First-principles data

Formula	Symmetry	Functional	Local spin moment on Hf [μB]	Local spin moment on Co [μB]
C15 HfCo2	Fd-3m	revPBE+D3	0.10	0.60